Computed values

[LDA] IrCoAl2 (P4/mmm), +2% uniaxial strain along [110]: DOS near EF (about ±0.2 eV) = 0.385 states/eV per atom, average band velocity magnitude at EF = 3.318 10⁵ m/s, maximum site-projected spin moment = 0.000 μ_B
[PBE] CoPdPt (I4mm), on the lattice of CoPdNi: DOS near EF (about ±0.2 eV) = 0.867 states/eV per atom, average band velocity magnitude at EF = 4.251 10⁵ m/s, near-EF spin polarization = -55.22 %, maximum site-projected spin moment = 1.876 μ_B
[WC] GaSb (Immm): DOS near EF (about ±0.2 eV) = 0.411 states/eV per atom, average band velocity magnitude at EF = 12.03 10⁵ m/s
[PBE] Hf2S (P63/mmc), -2.4% biaxial strain in the (0001) plane: DOS near EF (about ±0.2 eV) = 0.474 states/eV per atom, strain-induced change in total energy = 16.75 meV/atom, average in-plane normal stress (+ tensile, − compressive) = -5.812 GPa
[rev-vdW-DF2] VMoCl4 (P2/m): DOS near EF (about ±0.2 eV) = 0.388 states/eV per atom, near-EF spin polarization = 54.40 %, maximum site-projected spin moment = 1.978 μ_B
[PBE] MnHg2Sn2 (Fmmm): DOS near EF (about ±0.2 eV) = 0.366 states/eV per atom, near-EF spin polarization = 49.70 %, maximum site-projected spin moment = 1.140 μ_B
[LDA] TaNbS2Se2 (P-6m2): DOS near EF (about ±0.2 eV) = 0.868 states/eV per atom
[PBEsol] Fe5Co3PtNi (Amm2), -1% biaxial strain in the (001) plane: DOS near EF (about ±0.2 eV) = 1.036 states/eV per atom, near-EF spin polarization = -36.61 %, maximum site-projected spin moment = 2.591 μ_B, strain-induced change in total energy = 1.123 meV/atom, average in-plane normal stress (+ tensile, − compressive) = -1.759 GPa
[PBE+SOC] Cd2Bi (P63/mmc), at 3 GPa (remark: doubtful): DOS near EF (about ±0.2 eV) = 0.496 states/eV per atom
[LDA] Ni3Cu3Sn2 (P-6m2): DOS near EF (about ±0.2 eV) = 0.515 states/eV per atom
[rev-vdW-DF2] SiC (P3m1), at 0.5 GPa: DOS near EF (about ±0.2 eV) = 0.178 states/eV per atom
[PBEsol] Co3NiGe4 (R3) (remark: doubtful: the k-mesh, or the interpolation on it, may be too coarse): DOS near EF (about ±0.2 eV) = 0.437 states/eV per atom
[LDA] La2MoN2O2 (P-6m2): DOS near EF (about ±0.2 eV) = 0.468 states/eV per atom, near-EF spin polarization = -2.01 %, maximum site-projected spin moment = 0.365 μ_B
[PBEsol] Ta2MoTiSi4 (Pmm2): DOS near EF (about ±0.2 eV) = 0.428 states/eV per atom
[PBEsol] rocksalt InSb, +0.5% uniaxial strain along [111] (remark: doubtful: the k-mesh, or the interpolation on it, may be too coarse): DOS near EF (about ±0.2 eV) = 0.619 states/eV per atom, average band velocity magnitude at EF = 10.09 10⁵ m/s
[PBEsol] TiPt3Si4 (Pm), -2.25% biaxial strain in the (001) plane, other dimensions held: DOS near EF (about ±0.2 eV) = 0.557 states/eV per atom, strain-induced change in total energy = 20.05 meV/atom, average in-plane normal stress (+ tensile, − compressive) = -9.912 GPa
[PBE] Ru3Pd2Ge2Si3 (Cmmm), at 1.5 GPa: DOS near EF (about ±0.2 eV) = 0.320 states/eV per atom
[PBEsol] TaSi4C5 (Imm2): DOS near EF (about ±0.2 eV) = 0.189 states/eV per atom
[PBE] Sc4NOCl4, freestanding sheet: DOS near EF (about ±0.2 eV) = 0.262 states/eV per atom
[PW91] Mn6IrFeN2 (Fm-3m), -1.2% biaxial strain in the (001) plane: DOS near EF (about ±0.2 eV) = 1.197 states/eV per atom, near-EF spin polarization = 11.42 %, maximum site-projected spin moment = 2.886 μ_B
[PBEsol] Mn2Cu2GeSb (Pmm2), +1% biaxial strain in the (100) plane: DOS near EF (about ±0.2 eV) = 0.616 states/eV per atom, near-EF spin polarization = -3.86 %, maximum site-projected spin moment = 3.040 μ_B, strain-induced change in total energy = 1.501 meV/atom, average in-plane normal stress (+ tensile, − compressive) = 1.744 GPa
[r2SCAN] RhMg (Pm-3m), on the lattice of RhAl: DOS near EF (about ±0.2 eV) = 0.418 states/eV per atom, isotropic shear modulus μ (Hill approximation) = 90.53 GPa, Hill Young's modulus EH = 237.1 GPa, elastic constant C11 = 299.3 GPa, elastic constant C12 = 161.9 GPa, elastic constant C44 = 108.9 GPa
[LDA] PbSnO2S (I4mm): DOS near EF (about ±0.2 eV) = 0.354 states/eV per atom
[PBE] InAuP2 (P-4m2): DOS near EF (about ±0.2 eV) = 0.230 states/eV per atom, average band velocity magnitude at EF = 6.100 10⁵ m/s, isotropic shear modulus μ (Hill approximation) = 22.79 GPa, Hill Young's modulus EH = 60.97 GPa, elastic constant C11 = 159.8 GPa, elastic constant C12 = 47.24 GPa